When a Nb-on-Ca substitution (Nb_Ca) in monocalcium aluminate (CaAl2O4) (No. 11) (substituted fraction x = 1/4) is calculated with TASK, the net spin magnetic moment per cell is 1 μ_B and the largest local magnetic moment (spin contribution) is 0.752 μ_B.

When a Se-on-N substitution (Se_N) in CN (No. 58) (substituted fraction x = 1/32) is calculated with DFT-LDA, the net spin magnetic moment per cell is 1 μ_B and the largest local magnetic moment (spin contribution) is 0.608 μ_B.

We ran DFT (r2SCAN) on Fe substituting for Mn in RaMn2O3 (C2/m) (1 in 12) and found that its net spin magnetic moment per cell is 1 μ_B and its largest local magnetic moment (spin contribution) is 4.148 μ_B.

When a N-on-O substitution (N_O) (site 2 of 3) in BaO6Cl2 (No. 43) (substituted fraction x = 1/24) is calculated with DFT-LDA, the net spin magnetic moment per cell is 1 μ_B and the largest local magnetic moment (spin contribution) is 0.490 μ_B.

When a neutral Al self-interstitial (Al_i) in ordered Sc0.2Al0.8N (No. 119) (50-atom supercell) is calculated with optPBE-vdW, the net spin magnetic moment per cell is 1.001 μ_B and the largest local magnetic moment (spin contribution) is 0.343 μ_B.

We ran MVS on a Sc-on-Ge substitution (Sc_Ge) in half-Heusler TiPtGe (No. 216) (substituted fraction x = 1/8) and found that its net spin magnetic moment per cell is 1 μ_B and its largest local magnetic moment (spin contribution) is 0.399 μ_B.

When a Fe-on-Zn substitution (Fe_Zn) in 2H-zinc selenide (12.5% Fe-doped) is calculated with r²SCAN+rVV10, the net spin magnetic moment per cell is 4 μ_B and the largest local magnetic moment (spin contribution) is 3.436 μ_B.

When a neutral O monovacancy (V_O) (site 1 of 6) in In2CrMnO6 (No. 1) (30-atom supercell) is calculated with r²SCAN+rVV10, the net spin magnetic moment per cell is 21 μ_B and the largest local magnetic moment (spin contribution) is 3.756 μ_B.

We ran r²SCAN+rVV10 on a N-on-O substitution (N_O) (site 1 of 3) in Cd2Mn3O8 (No. 12) (substituted fraction x = 1/16) (remark: not the ground state; doubtful) and found that its net spin magnetic moment per cell is 17 μ_B and its largest local magnetic moment (spin contribution) is 2.680 μ_B.

When a Mo-on-Nb substitution (Mo_Nb) in NbV2Al (No. 225) (substituted fraction x = 1/8) is calculated with DFT (r2SCAN) (remark: doubtful: the moment doesn't fit the electron count, so bands are partly filled on this k-mesh), the net spin magnetic moment per cell is 0.592 μ_B and the largest local magnetic moment (spin contribution) is 2.038 μ_B.

When a neutral Sn monovacancy (V_Sn) (site 2 of 2) in Li2SnS3 (No. 15) (24-atom supercell) is calculated with DFT (r2SCAN), the net spin magnetic moment per cell is 4 μ_B and the largest local magnetic moment (spin contribution) is 0.557 μ_B.

We ran DFT (PBEsol) on Co at a substitutional site (Co_Si) in hexagonal diamond silicon (substituted fraction x = 1/36) (remark: doubtful: the moment doesn't fit the electron count, so bands are partly filled on this k-mesh) and found that its net spin magnetic moment per cell is 0.500 μ_B and its largest local magnetic moment (spin contribution) is 0.222 μ_B.

We ran DFT (r2SCAN) on Mn substituting for Sc (14-fold site) in Mg5Sc3 (Cmmm) (1 in 12) (remark: doubtful) and found that its net spin magnetic moment per cell is 2.571 μ_B.

We ran DFT (PBEsol) on a Nb-on-W substitution (Nb_W) (next to 6 Te) in ordered WS0.5Te1.5 (No. 164) (8.33% Nb-doped) (remark: doubtful) and found that its net spin magnetic moment per cell is 0.469 μ_B and its largest local magnetic moment (spin contribution) is 0.096 μ_B.

We ran DFT (r2SCAN) on a neutral Sr interstitial in SrCaMo2O8 (I-4m2) (36-atom cell) and found that its net spin magnetic moment per cell is 0.000 μ_B.

We ran DFT (r2SCAN) on a Ti-on-Al substitution (Ti_Al) (site 9 of 9) in ordered In0.1Al0.9Sb (No. 1) (substituted fraction x = 1/18) and found that its net spin magnetic moment per cell is 1 μ_B and its largest local magnetic moment (spin contribution) is 0.956 μ_B.

We ran HSEsol on Ge substituting for In (site 3 of 6) in In6GaP3As4 (R3m) (5.56% Ge) (remark: doubtful) and found that its net spin magnetic moment per cell is 0.000 μ_B and its largest local magnetic moment (spin contribution) is 0.000 μ_B.

We ran DFT (r2SCAN) on Ti substituting for V in scheelite-type YVO4 (I41/a) (1 in 4) and found that its net spin magnetic moment per cell is 1 μ_B and its largest local magnetic moment (spin contribution) is 0.189 μ_B.

When Cu substituting for Si in In2Si2O7 (Fd-3m) (1 in 8) is calculated with DFT (r2SCAN), the net spin magnetic moment per cell is 1 μ_B and the largest local magnetic moment (spin contribution) is 0.510 μ_B.

When a B-on-Ge substitution (B_Ge) (site 2 of 2) in ordered Sn0.25Ge0.75O2 (No. 5) (substituted fraction x = 1/6) is calculated with MVS, the net spin magnetic moment per cell is 1.002 μ_B and the largest local magnetic moment (spin contribution) is 0.361 μ_B.

When a neutral Cd vacancy in Cs2Cd2SPo2 (C2/m) (28-atom cell) is calculated with PBEsol+D3(BJ) (remark: doubtful: the moment doesn't fit the electron count, so bands are partly filled on this k-mesh), the net spin magnetic moment per cell is 0.666 μ_B and the largest local magnetic moment (spin contribution) is 0.187 μ_B.

When a Cd-on-In substitution (Cd_In) (site 2 of 2) in TlInBr3 (No. 146) (substituted fraction x = 1/6) is calculated with AM05 (remark: doubtful: the moment doesn't fit the electron count, so bands are partly filled on this k-mesh), the net spin magnetic moment per cell is 0.555 μ_B and the largest local magnetic moment (spin contribution) is 0.142 μ_B.

We ran r²SCAN+rVV10 on a P-on-O substitution (P_O) (site 1 of 3) in theta-alumina (substituted fraction x = 1/36) (remark: doubtful: the cell isn't fully relaxed) and found that its net spin magnetic moment per cell is 1 μ_B and its largest local magnetic moment (spin contribution) is 0.375 μ_B.

When a S-on-N substitution (S_N) in Sr3MnN3 (No. 176) (substituted fraction x = 1/12) is calculated with hybrid DFT (HSE06), the net spin magnetic moment per cell is 9 μ_B and the largest local magnetic moment (spin contribution) is 1.973 μ_B.

When a neutral Au monovacancy (V_Au) in ZrCo4Au (No. 216) (24-atom supercell) is calculated with hybrid DFT (HSE06) (remark: doubtful), the net spin magnetic moment per cell is 27.62 μ_B.

We ran SOGGA on a neutral He interstitial in K2IrF6 (P-3m1) (27-atom cell) and found that its net spin magnetic moment per cell is 3 μ_B and its largest local magnetic moment (spin contribution) is 0.715 μ_B.

We ran DFT (PBEsol) on a neutral O monovacancy (V_O) in Ra2MgMoO6 (No. 225) (30-atom supercell) (remark: doubtful: the moment doesn't fit the electron count, so bands are partly filled on this k-mesh) and found that its net spin magnetic moment per cell is 1.724 μ_B and its largest local magnetic moment (spin contribution) is 0.599 μ_B.

When a Sc-on-Cu substitution (Sc_Cu) in chalcopyrite copper gallium sulfide (substituted fraction x = 1/10) is calculated with DFT (PBEsol) (remark: doubtful: the moment doesn't fit the electron count, so bands are partly filled on this k-mesh), the net spin magnetic moment per cell is 1.234 μ_B and the largest local magnetic moment (spin contribution) is 0.460 μ_B.

We ran MVS on a Bi-on-Te substitution (Bi_Te) (site 2 of 3) in ordered CdSe0.25Te0.75 (No. 7) (substituted fraction x = 1/12) (remark: doubtful) and found that its net spin magnetic moment per cell is 0.991 μ_B and its largest local magnetic moment (spin contribution) is 0.401 μ_B.

We ran DFT (PBEsol) on a Sr-on-Ba substitution (Sr_Ba) in BaV3O8 (No. 11) (substituted fraction x = 1/4) and found that its net spin magnetic moment per cell is 4 μ_B and its largest local magnetic moment (spin contribution) is 0.575 μ_B.

We ran DFT (PBEsol) on a W-on-Ga substitution (W_Ga) in IGZO (InGaZnO4) (No. 160) (substituted fraction x = 1/4) (remark: doubtful: the moment doesn't fit the electron count, so bands are partly filled on this k-mesh) and found that its net spin magnetic moment per cell is 1.889 μ_B and its largest local magnetic moment (spin contribution) is 0.850 μ_B.

When a neutral Mg monovacancy (V_Mg) in MgCo (No. 227) (24-atom supercell) is calculated with TM (remark: doubtful), the net spin magnetic moment per cell is 17.85 μ_B.